| Compound | Space group | Functional | Result |
|---|---|---|---|
| K2HfO3 | P63/mcm | G0W0@r2SCAN | calculated Eg,dir − Eg (G0W0, no excitonic effects) 0.00 eV |
| SrCuF4 | I4/mcm | HSE06 | calculated minimum direct energy gap 5.63 eV |
| lanthanum nitride LaN2 | C2/c, monoclinic | r2SCAN+rVV10 | volume 14.5 Å³ per atom |
| α-MnMoO4-type chromium(III) vanadate | - | r2SCAN+U | calculated minimum direct energy gap 2.44 eV |
| Bi2FeO6 | P321 | r2SCAN+U | site magnetic moment (max.) 3.96 μ_B; saturation magnetisation μ_0M_s 0.45 T; abs((N_↑ − N_↓)/(N_↑ + N_↓)) at EF 11 %; energetic preference for ferromagnetism over the lowest-lying alternative ordering 6 meV per magnetic atom |
| intermetallic LiZrSn | P4/nmm, tetragonal | r²SCAN | ρ_calc 5.78 g cm⁻³; formation energy ΔEcp relative to the most competing phases 53 meV atom⁻¹; cohesive energy 4.00 eV per atom; electronic density of states at the Fermi level N(EF) 0.44 per eV per atom |
| titanium molybdenum nitride TiMoN2 | Pmmn, orthorhombic | r²SCAN | magnetic moment 0.00 μ_B/atom |
| SrAu2SnS4 | I222 | r2SCAN+rVV10 | calculated E_gap 1.05 eV |